According to r2SCAN meta-GGA, interstitial H in Ta (space group Im-3m) (most stable site, H next to 4 Ta, H taken from H2 gas) has a solution energy (without zero-point energy) of -0.48 eV and a solution energy (with zero-point energy) of -0.38 eV.
According to r2SCAN meta-GGA, interstitial Ru in Ti2AlC (space group P63/mmc) (remark: not checked against measurements) has a solution energy (against bulk Ru) of 0.51 eV.
At the r2SCAN+rVV10 on r2SCAN geometries level, an extra Ca atom in organosilicate glass (SiCOH) with one methyl group to three Si (charge state +1, E_F at midgap, averaged over the lowest-energy site of each cell) (remark: not checked against measurements; the glass is a bond-switching model) shows a solution energy (against bulk Ca) of -0.56 eV and a solution energy (against a free Ca atom) of -2.79 eV.
According to HSE06 on r2SCAN geometries, an Sn atom dissolved interstitially in amorphous Al2O3 (charge state +2, E_F at midgap, averaged over the lowest-energy site of each cell) (remark: not checked against measurements; a learned potential made the glass) has a solution energy (against a free Sn atom) of -2.22 eV.
According to r2SCAN on r2SCAN+rVV10 geometries, one CH4 molecule in normal-density amorphous SiO2 generated by bond switching (lowest-energy site in one cell, centered 2.83 Å from the nearest atom of the pristine glass, shortest contact H–O 2.39 Å) (remark: not checked against measurements; the glass is a bond-switching model) has a solution energy (from the free gas, negative if bound) of 0.06 eV.
According to RPBE on r2SCAN geometries, an Al_{i} center in TaN (tantalum nitride) (space group P-6m2, No. 187) (remark: not checked against measurements) has a solution energy (against bulk Al) of 9.28 eV.
According to RPBE on rescaled r2SCAN geometries, He bound to a monovacancy in Rh (space group Fm-3m, No. 225) (He adjacent to 12 Rh, incl. vacancy formation, μ_He from He(g)) (remark: not checked against measurements) has a solution energy (without zero-point energy) of 3.36 eV and a solution energy (with zero-point energy from r2SCAN) of 3.44 eV.
According to PBEsol on r2SCAN geometries, an extra Rh atom in amorphous Zr41Si11N48 (relaxed from the largest voids, mean over sites) (remark: not checked against measurements; a learned potential made the glass) has a solution energy (against bulk Rh) of -0.24 eV.
According to PBEsol on r2SCAN geometries, an interstitial Mg in organosilicate glass (SiCOH) with CH2 making up a quarter of the inter-silicon bridges (charge state +2, E_F at midgap, averaged over the lowest-energy site of each cell) (remark: not checked against measurements; the glass is a bond-switching model) has a solution energy (against bulk Mg) of 1.17 eV and a solution energy (against a free Mg atom) of -0.54 eV.
At the RPBE on rescaled r2SCAN geometries level, the V_Ni–F complex in Ni3Si (nickel silicide) (space group Pm-3m, No. 221) (F coordinated by 1 Si and 2 Ni, vacancy formation energy included, F referenced to F2 gas and removed Ni to elemental Ni) (remark: not checked against measurements) shows a solution energy (without zero-point energy) of 1.23 eV and a solution energy (with zero-point energy from r2SCAN) of 1.25 eV.
At the r2SCAN meta-GGA level, the V_Ni–Cl complex in NiSi (nickel silicide) (space group Pnma, No. 62) (5 Ni and 1 Si neighbouring Cl, after migration of one Si from its own sublattice to that of Ni, energy to create the vacancy included, Cl supplied by HCl liberating H2, Ni removed to a pure Ni reservoir) (remark: not checked against measurements) shows a solution energy (without zero-point energy) of 5.65 eV and a solution energy (with zero-point energy) of 5.64 eV.
According to PBEsol on rescaled r2SCAN geometries, the V_Rh–F complex in RhAl intermetallic (space group Pm-3m, No. 221) (F neighboring 2 Al, incl. Rh vacancy formation, μ_F from F2(g), μ_Rh from pure Rh) (remark: not checked against measurements) has a solution energy (without zero-point energy) of 0.02 eV and a solution energy (with zero-point energy from r2SCAN) of 0.03 eV.
At the optB86b-vdW on r2SCAN geometries level, a Ru_{i} center in Ta2N (tantalum nitride) (space group P-31m, No. 162) (remark: not checked against measurements; a lower, disordered structure isn't counted) shows a solution energy (against bulk Ru) of 6.52 eV.
According to r2SCAN meta-GGA, Cl trapped at a vacancy of Al in Ni3Al (space group Pm-3m) (Cl next to 12 Ni, including the vacancy's formation, Cl taken from Cl2 gas, removed Al referred to the pure element) (remark: not checked against measurements; run without spin, though r2SCAN would give the crystal moments) has a solution energy (without zero-point energy) of 4.17 eV and a solution energy (with zero-point energy) of 4.18 eV.
According to r2SCAN meta-GGA, an extra Al atom in amorphous HfO2 (charge +3, Fermi level at mid-gap, mean over cells' lowest sites) (remark: not checked against measurements; a learned potential made the glass; the glass settled further in some cells) has a solution energy (against bulk Al) of -3.23 eV and a solution energy (against a free Al atom) of -6.81 eV.
At the PBEsol on r2SCAN geometries level, Ta on Si's site in WSi2 (space group I4/mmm) (rich limits set by the pure elements or spontaneous vacancies, ignoring other compounds) (remark: not checked against measurements; may not be converged with the cell's size) shows a solution energy (W-rich, Ta from bulk Ta) of 2.12 eV and a solution energy (Si-rich, Ta from bulk Ta) of 2.79 eV.